Simulation summary

* Ag3Sc2Au2Zn in P-4m2: PBEsol DOS near EF (about ±0.2 eV) 0.454 states/eV per atom, Hill shear modulus 38.62 GPa, Hill Young's modulus EH 104.4 GPa, elastic modulus C11 151.1 GPa, elastic modulus C12 88.11 GPa, elastic modulus C13 108.1 GPa
* Ca2Au2PSb in P3m1, external pressure of 4 GPa: MS1 DOS near EF (about ±0.2 eV) 0.174 states/eV per atom
* CuIn4P4Se in R3m: PBEsol DOS near EF (about ±0.2 eV) 0.318 states/eV per atom
* TaIrGe in P-62m: HSE06 DOS near EF (about ±0.2 eV) 0.581 states/eV per atom
* PdPt5Ag2 in Immm, ε_[001] = -0.8%, uniaxial: PBEsol DOS near EF (about ±0.2 eV) 0.962 states/eV per atom, elastic strain energy 0.460 meV atom⁻¹, uniaxial stress (tension positive) -1.170 GPa
* RuRh3 in I4/mmm: PBEsol DOS near EF (about ±0.2 eV) 1.191 states/eV per atom, average vF 4.908 10⁵ m/s, Hill shear modulus 192.2 GPa, Hill Young's modulus EH 477.7 GPa, elastic modulus C11 500.6 GPa, elastic modulus C12 214.5 GPa
* IrNiSn4 in P4/mmm: PBEsol DOS near EF (about ±0.2 eV) 0.334 states/eV per atom, Hill shear modulus 43.96 GPa, Hill Young's modulus EH 116.6 GPa, elastic modulus C11 165.5 GPa, elastic modulus C12 89.00 GPa, elastic modulus C13 79.41 GPa
* 1T-VSe2: LDA DOS near EF (about ±0.2 eV) 0.747 states/eV per atom, average vF 3.257 10⁵ m/s, largest local spin magnetic moment μ_spin 0.000 Bohr magnetons, spin polarisation near the Fermi level 0.88 %
* Y2CuAl3 in P3m1: r2SCAN DOS near EF (about ±0.2 eV) 0.377 states/eV per atom, direction-averaged Drude plasma frequency 2.914 eV, bare in-plane plasma frequency ωp,ab 3.402 eV, direction-averaged ρλ 27.42 10⁻¹⁶ Ω m², ρλ figure of merit for basal-plane transport 21.00 10⁻¹⁶ Ω m², ρλ along the c-axis 70.60 10⁻¹⁶ Ω m²
* Zr2RuGe in P2_1/m: HSEsol DOS near EF (about ±0.2 eV) 0.271 states/eV per atom
* PdAu2In in P4/mmm: r2SCAN DOS near EF (about ±0.2 eV) 0.410 states/eV per atom, average vF 7.495 10⁵ m/s, direction-averaged Drude plasma frequency 6.755 eV, bare in-plane plasma frequency ωp,ab 7.061 eV, c-axis Drude plasma frequency 6.095 eV, direction-averaged ρλ 9.611 10⁻¹⁶ Ω m²
* Hf4AlPC2 in P-6m2, on the lattice of Hf4InPC2: AM05 DOS near EF (about ±0.2 eV) 0.414 states/eV per atom
* Pt2Si in I4/mmm, +3.6% shear strain between [110] and [001]: HSE06 DOS near EF (about ±0.2 eV) 0.204 states/eV per atom, average vF 12.51 10⁵ m/s, elastic strain energy 4.420 meV atom⁻¹, shear stress component 2.541 GPa
* WIr in I4_1/amd: PBEsol DOS near EF (about ±0.2 eV) 0.775 states/eV per atom, average vF 4.988 10⁵ m/s, direction-averaged Drude plasma frequency 6.380 eV, bare in-plane plasma frequency ωp,ab 5.976 eV, c-axis Drude plasma frequency 7.120 eV, direction-averaged ρλ 7.127 10⁻¹⁶ Ω m²
* Rb2NaHgF6 in Fm-3m, lattice parameters set to Rb2NaZnF6 values: optPBE-vdW (remark: doubtful: the average over energy may be far from the value at the Fermi level itself, and can even change the other way) DOS near EF (about ±0.2 eV) 0.821 states/eV per atom
* YCo2Ag in P4/mmm: SCAN+rVV10 (remark: doubtful: it relaxed to a cell whose proportions differ from the given one's by over 8%) DOS near EF (about ±0.2 eV) 0.525 states/eV per atom, average vF 4.628 10⁵ m/s, spin polarisation near the Fermi level -31.71 %, largest local spin magnetic moment μ_spin 1.616 Bohr magnetons